Computed values

formula & case & functional & remark & result \\
\hline
Cl solute at the Σ9(221)[1$\bar{1}$0] STGB in fcc Rh & one solute atom per 0.87 nm² & RPBE & only its sign in r2SCAN was checked against measurements & change in ideal work of separation per segregant atom, Rice-Wang thermodynamic model, segregant remaining at its as-fractured site (negative if embrittling) -3.02 eV \\
Co at the Σ13 (431)[-111] symmetric tilt grain boundary in fcc Cu & one solute atom per 0.98 nm² & DFT (r2SCAN) & only its sign was checked against measurements & free-surface minus interface segregation energy per solute atom (Rice-Wang, negative = embrittling), with the most stable site on either fracture surface 0.02 eV; ΔW$_{sep}$ (solute at its lowest-energy fracture-surface site) 0.00 J m⁻² \\